Calculated properties

We ran r2SCAN+rVV10 on the reaction H2(g) + Cl* → H* + HCl(g) (exchange with a surface group; the molecule's H atom bonds to the surface group's Cl atom, and the rest of the molecule stays on the surface) at a surface In atom on otherwise adsorbate-free InSb(110) surface (with an H-terminated Sb neighbour, 1.80 nm² supercell) (remark: not checked against measurements) and found that its adsorption energy before reaction (negative if bound) is -0.09 eV, its reaction energy (from the separated reactants to the separated products) is 1.31 eV, its reaction energy (from the separated reactants to the adsorbed products, before desorption) is 0.81 eV and its desorption energy of the gaseous product is 0.50 eV.